crystal, case, method, remark, result
OH-terminated m-ZrO₂(001) (7.5 bridging OH nm⁻²), "O atom (in ClMoO2; bonded to Mo, and to Zr of the surface) of the adsorbed product of the step O-H* + MoO2Cl2 → O-MoO2Cl* + HCl, coverage 0.93 per nm²", r2SCAN on r2SCAN+rVV10 geometries, the product may have lower forms, "net Bader charge of the oxygen atom in the ground state -0.94 e; net Bader charge of the core-ionized oxygen atom, core-hole charge included -0.63 e; adsorbate Bader electron gain in the core-hole state (overstates charge transfer) 0.37"
elementary step SiFI₂* + * → SiFI* + I* on tetragonal MoSi₂(112) with Si termination, -, RPBE//rev-vdW-DF2, -, E_a from the adsorbed reactant 0.05 eV